Calculated properties

formula, symmetry, system, method, electronic DOS in a window of about ±0.4 eV centered on the Fermi energy [states/eV per atom]
Ir2RuSi6, "P-3m1, No. 164", "V_Ir^{×}, 36 atoms per supercell", r²SCAN, 0.321
Ti2ZrHfSi8, "Cm, No. 8", "Mg_Ti, 1 in every 4 substituted", PBE, 0.255